* Ba2NiGe in R3m: r2SCAN+rVV10 average Bader volume per Ba atom 46.8 Å^3, average Bader volume per Ni atom 20.4 Å^3, average Bader volume per Ge atom 27.2 Å^3
* NpFeKN3 in P-1: r²SCAN average Bader volume per K atom 21.1 Å^3, average Bader volume per Fe atom 10.3 Å^3, average Bader volume per Np atom 17.7 Å^3, average Bader volume per N atom 17.3 Å^3
* Al2SrS4 in Fddd: r²SCAN average Bader volume per Sr atom 19.4 Å^3, average Bader volume per Al atom 5.2 Å^3, average Bader volume per S atom 33.3 Å^3
* SrMgAuZn2 in Imm2: r²SCAN average Bader volume per Sr atom 19.6 Å^3, average Bader volume per Mg atom 7.8 Å^3, average Bader volume per Au atom 33.9 Å^3, average Bader volume per Zn atom 24.3 Å^3